First-principles data

1. Y4CaCdSe8 (space group F-43m, #216): PBE0@PBE calculated band gap 2.89 eV
2. (010)-oriented Ga2AlAsSb2 surface (space group Imm2, #44), 4.2 Å film: WC calculated band gap 1.16 eV
3. spinel Y2CdSe4: r2SCAN calculated band gap 1.06 eV
4. tetragonal germanium dioxide: HSE06@PBE calculated band gap 2.96 eV; vs observed: optical gap 5.35 eV (rutile, direct-allowed transition)
5. (010)-oriented In3Al2GaP3As3 surface (space group Cm, #8), 6.1 Å film: r2SCAN calculated band gap 0.71 eV
6. (100)-oriented MgHg3ZnTe5 surface (space group Imm2, #44), 9.1 Å film: HSE06 calculated band gap 1.72 eV
7. Ga2AlPAs2 (space group C2): HSE06@PBE calculated band gap 2.06 eV
8. WMoSeTe3 (space group Pm), sheet, 1 layer: PBE0@PBE calculated band gap 2.29 eV